compound & case & theory & remark & +1/0 CTL relative to the Al₀.₂₅Ga₀.₇₅N VBM [eV] & 0/-1 CTL relative to the Al₀.₂₅Ga₀.₇₅N VBM [eV] \\
\hline
H interstitial near the Al₂O₃/Al₀.₂₅Ga₀.₇₅N(0001) interface & 5.0 Å into the Al0.25Ga0.75N from interface 2, the N face, (000-1), of Al0.25Ga0.75N against Al2O3, bonded to 1 Ga + 1 N at charge +1, bonded to 1 Al + 2 Ga at charge -1 & TASK & one site in one model; a metastable level in HSE06; the same calculation in HSE06 missed its lab check & 3.34 & 1.52 \\